CuPt-ordered InGaAs2 (space group R3m), neutral missing In atom (VIn), 28 atoms per supercell, pure elements as reference by PBEsol -> formation energy E_f 2.94 eV
Ca2NI (space group R-3m), neutral Ca vacancy, 28-atom cell, from the pure elements by PBE (remark: doubtful: it includes the strain energy of another functional's geometry) -> formation energy E_f 4.68 eV
CaZn2P2 (space group P-3m1), neutral H interstitial defect (H_i), 30 atoms per supercell, pure elements as reference by PBEsol -> formation energy E_f 1.54 eV
4H-germanium (space group P63/mmc), neutral lattice vacancy (VGe) (site 1 of 2), 32 atoms per supercell, pure elements as reference by PBE (remark: doubtful) -> formation energy E_f 2.14 eV
Li3Pb (space group Fm-3m), neutral Li vacancy (next to 4 Li and 4 Pb), 32-atom cell, Pb-rich by MACE-MPA-0 (machine-learned potential) -> formation energy E_f 0.65 eV
monoclinic tungsten diphosphide, neutral missing P atom (VP) (8-fold site), phosphorus-rich, 36 atoms/cell by r2SCAN -> formation energy E_f 2.13 eV
Ge3Si5 (space group R3m), neutral Ge interstitial, 32-atom cell, Si-rich by PET-OMat-S (machine-learned potential) -> formation energy E_f 3.38 eV
BaAl2 (space group Fd-3m), neutral C interstitial defect (C_i), aluminum-rich, 24 atoms/cell by optB86b-vdW (remark: doubtful: it includes the strain energy of another functional's geometry) -> formation energy E_f 0.97 eV